First-principles data

DD-r²SCAN predicts that a C_O-H_i pair in monoclinic HfO2 (P2_1/c, No. 14) (ground-state structure at each charge state q) (remark: not checked against measurements) has a lowest diagonal component of the elastic dipole tensor in its principal axes, for charge state +1 and a Fermi level at the valence band edge (positive if it swells the crystal) of -1.0 eV, a middle principal elastic dipole moment at charge +1, Fermi level at VBM (sign convention: positive expands the crystal) of 5.7 eV and a highest elastic dipole principal value for the defect with charge +1, Fermi level at the top of the valence band (expansion positive) of 9.6 eV.